[r2SCAN] an extra Si atom in amorphous Ru70Ta30, relaxed from the largest voids, mean over sites (remark: not checked against measurements; a learned potential made the glass; other atoms move most in some hops): insertion energy at the transition state of the easiest hop, with respect to bulk Si = -0.19 eV
[RPBE ΔSCF on r2SCAN+rVV10 geometries] pristine rhodium (111) substrate, C atom (in C2H5Ga; bonded to 3 H and C) of reacted GaEt3 (split into C2H5Ga (on Rh) and 2 × C2H5 (on Rh)), 1.01 nm⁻² coverage (remark: not checked against measurements; other products may be lower; the hole is probably overscreened in this small cell; a charge-transfer final state, so the main line may lie higher): C 1s binding energy shift relative to C bonded to 3 H and C in gas-phase triethylgallium, after adding the work function of the adsorbate-free surface = -0.41 eV
[r2SCAN on r2SCAN+rVV10 geometries] α-cristobalite SiO2(101) surface with 4.9 single silanol groups per nm², surface O atom (bonded to H and Si, and to Ru of the adsorbate; 0.3 Å below the adsorbate-free surface's top heavy atom) beside the adsorbed product of the step Ru(chd)(CO)3 → Ru(chd)(CO)2* + CO (chd = 1,3-cyclohexadiene), 0.61 nm⁻² coverage (remark: the product may have lower forms): Bader atomic charge q(O) in the electronic ground state = -1.45 e, final-state partial charge on O from Bader analysis, including the charge of the core hole = -0.91 e
[B2GP-PLYP-D3(BJ)//ωB97X-D3(BJ)] gaseous Ni(EtCp), name: (ethylcyclopentadienyl)nickel (remark: not checked against measurements; a ground state's spin is unsure): EA_adiab = 0.69 eV, VDE (anion) = 0.91 eV
[optB88-vdW//rev-vdW-DF2] dissociation of adsorbed AlFI into adsorbed AlI and F on the Al/Co-terminated CoAl(110) surface (remark: this method puts whole depositions too far uphill; a bond is so stretched that an adsorbate may be little more than its pieces): reaction energy with each species adsorbed separately = 1.24 eV
[HSE06 (relaxed in HSE06) + transition-state theory with r2SCAN prefactors] interstitial hydrogen in low-density amorphous InGaZnO4 (4.75 g/cm³), average over sites (remark: a learned potential made the glass; not checked against measurements): log10 proton hopping rate [s⁻¹], lowest-Ea jump to a neighboring O, charge +1, 100 °C = 3.8, log10 proton hopping rate [s⁻¹], lowest-Ea jump to a neighboring O, charge +1, 250 °C = 6.2, log10 proton hopping rate [s⁻¹], lowest-Ea jump to a neighboring O, charge +1, 400 °C = 7.7
[TASK on r2SCAN geometries] heavily Al-doped Si3Ge (P-4m2) with 2.08% substitution on the Si sublattice (7.5×10²⁰ cm⁻³), ordered alloy, periodic array of neutral dopants, site beside 2 Si and 2 Ge, at the undoped r2SCAN lattice, site symmetry mm2, no spin-orbit coupling (remark: not checked against measurements; another form is close in energy, and other methods may prefer it): energy of the conduction valley at 0.33 of the way from Γ to Z relative to the band edge (undoped host) = 0.254 eV, change on doping in the energy of the conduction valley at 0.33 of the way from Γ to Z relative to the band edge = 0.002 eV
[PBEsol] hydroxylated m-HfO2(-111) with 2.3 terminal and 2.3 bridging OH groups per nm², band of the Hf-Cl stretch of Cl bonded to Hf (one mode per cell) at the reacting site before the step (O)2HfCl2* + H2O → (O)2HfCl(OH)* + HCl (earlier: HfCl4 binds at O-H and loses Cl as HCl, then the grafted group loses Cl as HCl to another O-H), 1.3 nm² surface cell: average interatomic distance in the bonds that stretch = 2.340 angstrom
[CCSD(T)//ωB97X-D3(BJ)] dissociative electron capture by gaseous HfF2Cl to give HfF2 + Cl⁻ (remark: not checked against measurements; the spin-orbit correction may lower a closed shell slightly too much): 0 K thermochemical threshold energy = 1.38 eV
[DD-RSH-CAM] 4H-SiC (space group P63mc), interstitial Cr (remark: a lower state may be missing; this method missed its lab check): most positive thermodynamically stable charge state = 3 e
[PBE0-D3(BJ)//ωB97X-D3(BJ)] gaseous SeMe(NCO), name: (isocyanato)(methyl)selenium (remark: not checked against measurements): VIE = 8.57 eV, adiabatic ionization energy = 8.41 eV, EA_adiab = 1.27 eV, VDE (anion) = 3.05 eV
[r2SCAN] Ce-alloyed polar Pca2₁ ZrO2 with Ce on 12.5% of cation sites, at zero stress, single quasirandom Zr28Ce4O64 supercell without domain walls, tensor axes: 1 long axis, 3 along P (P = 0 in fluorite) (remark: not checked against measurements): piezoelectric tensor component d33 = -2.3 pm/V, piezoelectric tensor component d31 = -3.5 pm/V, piezoelectric tensor component d32 = -2.7 pm/V, piezoelectric tensor component d15 = -3.1 pm/V, piezoelectric tensor component d24 = 9.2 pm/V, effective piezoelectric coefficient d33,f of a clamped film along c = -4.30 pm/V
[RPBE ΔSCF on r2SCAN+rVV10 geometries] pristine cobalt (0001) substrate, surface Co atom (bonded to H and 9 Co; level with the adsorbate-free surface's top heavy atom; one of 4 alike) beside reacted SiH2Cl2 (split into Cl2Si (on Co) and 2 × H (on Co)), 1.19 nm⁻² coverage (remark: its lab check passed, but had no case like this; its calibration, in a metal, may not carry over; other products may be lower; about the mean of a spin-split line): Co 2p3/2 binding energy (referenced to the Fermi level, calibrated to one measured line) = 778.17 eV
[scalar-relativistic r2SCAN] an isolated pair of neutral In atoms, lowest electronic state found, head-on collision, by centre-of-mass energy (remark: not checked against measurements): minimum approach distance at an energy of 1 eV = 2.123 angstrom, minimum approach distance at an energy of 3 eV = 1.987 angstrom, minimum approach distance at an energy of 10 eV = 1.758 angstrom, minimum approach distance at an energy of 30 eV = 1.511 angstrom, minimum approach distance at an energy of 100 eV = 1.236 angstrom, minimum approach distance at an energy of 300 eV = 0.980 angstrom
[PBEsol] Si2 Ti1 (space group Cmcm, no. 63), Cl_i (remark: not checked against measurements; a host atom left its site as it relaxed): relative formation energy of Cl (most stable site = 0) under extreme Ti-rich conditions, at which a native defect forms at no energy cost = 4.04 eV, relative formation energy of Cl (most stable site = 0) under extreme Si-rich conditions, at which a native defect forms at no energy cost = 2.87 eV, formation energy above that of the most favorable Cl site, for chemical potentials at the middle of their allowed range = 3.40 eV
[r2SCAN-D4//ωB97X-D3(BJ)] intermediate minimum on the potential energy surface for the gas-phase ligand exchange CuCl + Al(C2H5)3 → Cu(C2H5) + Al(C2H5)2Cl, in the singlet state, with the new bonds and those yet to be cleaved (remark: not checked against measurements): enthalpy relative to the separated reactants at 298 K = -180.0 kJ mol⁻¹
[LAK on r2SCAN geometries] non-crystalline In–Ga–Zn oxide with [In]:[Ga]:[Zn] = 5:1:6, O atom (bonded to 2 In, 1 Ga and 1 Zn at 1.84 to 2.47 Å), quenched structure 4, no defects (remark: such values missed their lab check; a learned potential made the glass): C_Q(¹⁷O) = 2.88 MHz
[RPBE on rescaled r2SCAN geometries] Cu (space group Fm-3m), Ti-Cl pair (Ti on Cu's site and Cl on Cu's site), 108-site supercell, 4.00 Å apart, on lattice sites 3.57 Å apart, sharing no host neighbours (remark: the same calculation in r2SCAN missed its lab check on indium's pairs in Cu and Ag): binding energy (positive for attraction) = -0.117 eV
[unimolecular rate theory on r2SCAN-D4//PBE0-D3(BJ)] gaseous Rh(hfac)(CO)2, 10 Pa in 100 Pa of N2, hfac: hexafluoroacetylacetonate (remark: the same calculation in ωB97M-V missed its lab check on main-group rates): log₁₀ k_uni,tot (s⁻¹), upper bound for one-step decomposition at T = 100 °C = -15.5, log₁₀ k_uni,tot (s⁻¹), upper bound for one-step decomposition at T = 200 °C = -8.3, log₁₀ k_uni,tot (s⁻¹), upper bound for one-step decomposition at T = 300 °C = -3.6, log₁₀ k_uni,tot (s⁻¹), upper bound for one-step decomposition at T = 400 °C = -0.4, T at which k_uni,max = 0.01 s⁻¹ (upper bound, all one-step unimolecular decomposition channels) = 345 °C
[ωB97M-V//ωB97X-D3(BJ)] the gas-phase dissociation BH3(AsH3)⁻ (in loosely held pieces) → BH2(AsH3)⁻ (rearranged) + H (remark: not checked against measurements): D(0 K) = 0.99 eV
[r2SCAN+rVV10] H2O adsorbed on an amorphous Si2N2O surface terminated with 1.7 NH2, 3.4 OH and 3.4 NH groups per nm², molecular adsorbate, areal density 0.85 nm⁻² (remark: one small patch, and a learned potential made the glass; the surface is metastable, as it has a lower form): length of the shortest O-H···O H-bond, measured from the surface H atom to the acceptor = 1.62 angstrom, largest change in O–H bond distance upon adsorption = 0.016 angstrom
[ωB97M-V//ωB97X-D3(BJ)] O⁺ fragment ion production via e⁻ + FeOCl → FeCl + O⁺ + 2e⁻ in the gas phase (remark: not checked against measurements; a ground state's spin is unsure): 0 K thermochemical threshold energy = 18.21 eV
[r2SCAN on r2SCAN+rVV10 geometries] bare Ru(0001), surface Ru atom (bonded to H and 9 Ru, and to Si of the adsorbate; 0.1 Å above the adsorbate-free surface's top heavy atom; one of 4 alike) beside reacted Si2H6 (split into H2Si2 (on Ru) and 4 × H (on Ru)), coverage 0.99 per nm² (remark: other products may be lower): Bader atomic charge q(Ru) in the electronic ground state = -0.17 e, final-state partial charge on Ru from Bader analysis, including the charge of the core hole = -0.45 e, max–min spread in initial-state Ru 3d5/2 chemical shifts among like atoms = 0.09 eV
[PBEsol + Boltzmann transport with a constant mean free path] B1 La1 N1 Ni1 (space group P4/nmm, no. 129), relaxed using the r2SCAN functional (remark: not checked against measurements): three-axis average of the transverse orbital MR at a field-mean free path product of 100 T nm = 1.7 %, three-axis average of the transverse orbital MR at a field-mean free path product of 1000 T nm = 36 %, longitudinal orbital MR (three-axis average, field × mean free path = 100 T nm) = 0.76 %, longitudinal orbital MR (three-axis average, field × mean free path = 1000 T nm) = 15 %
[r2SCAN+rVV10] a Ga dangling bond (backed by three N) near the interface of SiO2 on the polar faces of Al0.25Ga0.75N, 0.6 Å into the Al0.25Ga0.75N from interface 1, the metal face, (0001), of Al0.25Ga0.75N against SiO2, total charge 0, reaction: Ga• + HF → Ga-F + H (remark: one path at one site in one model; the released atom ends up bonded, not free; an end point may not be fully relaxed; not checked against measurements): EIS relative to neutral DB + HF(g) = -0.79 eV, reaction energy from isolated reactants to isolated products = -0.42 eV
[r2SCAN+rVV10] gaseous (1,3-cyclohexadiene)(methylcyclopentadienyl)iridium (Ir(MeCp)(chd)), C atom (bonded to 3 H and C), molecule in vacuo: carbon–hydrogen bond length = 1.09 angstrom, d(C–C) = 1.49 angstrom
[PBEsol] Σ = 3 asymmetrical [1-10] tilt boundary (55-4)/(-1-18) in b.c.c. tantalum (remark: not checked against measurements): work of separation, W_sep = 5.19 J/m^2
[RPBE] silicon vacancy on the silicon-terminated (011) face of IrSi in the MnP structure, most stable termination, unreconstructed (remark: the same calculation in r2SCAN missed its lab check on pure metals' adatoms; the perfect crystal would probably distort at 0 K; the crystal distorts easily, so it may depend on the cell): barrier height for migration crosswise to [100] = 1.40 eV
[PBEsol] tetragonal (P42/nmc) ZrO2 with La on 6.25% of the cation sites and compensating vacancies on 1.56% of the O sites, clamped to the polar phase's (111) plane at +3% biaxial strain, in its own lowest orientation, one quasi-random Zr30La2O63 cell (remark: the same calculation in r2SCAN+rVV10 missed its lab check; the tetragonal cell is distorted, and is tetragonal only on average; linear only in small fields): average clamped static dielectric constant = 60.6, static ε^S33 in the film frame, fourfold axis at ~55° to the film normal = 25.7, smallest principal component of the clamped static dielectric tensor = 22.3, middle principal static relative permittivity at fixed strain = 29.6, largest principal static dielectric constant at fixed strain = 129.9
[r2SCAN] La2Sn5 (space group Cmmm), r2SCAN structure, axes a < c < b: product of bulk resistivity and electron mean free path for current along a, with constant mean free path = 21.5 ×10⁻¹⁶ Ω m², resistivity–mean free path product for transport along b, constant-λ approximation = 43.0 ×10⁻¹⁶ Ω m², resistivity–mean free path product for transport along c, constant-λ approximation = 23.9 ×10⁻¹⁶ Ω m², constant-mean-free-path ρλ (harmonic mean over the three principal axes) = 26.9 ×10⁻¹⁶ Ω m²
[transition-state theory on r2SCAN+rVV10] (110) face of silicon in which every outermost atom carries one hydrogen atom, reaction BuSH → SBu* + H* (by S-H scission, opening one of the surface's Si-Si bonds; BuSH = butanethiol), A = 1.25 nm², P = 10 Pa (remark: this method missed its lab check on sticking probabilities): log₁₀ of the Arrhenius prefactor for the surface reaction starting from the adsorbed state, in s⁻¹, at 250 °C = 11.6, log10[k(250 °C)/s⁻¹] for the adsorbed precursor state reacting = -4.6
[ωB97M-V//ωB97X-D3(BJ)] intermediate of the gas-phase oxidative addition Ru(dmbd)(CO)2 + HCl → RuH(dmbd)Cl(CO)2, singlet, with both the old and the new bonds; dmbd: 2,3-dimethylbutadiene (remark: not checked against measurements): enthalpy relative to the separated reactants at 298 K = -35.0 kJ mol⁻¹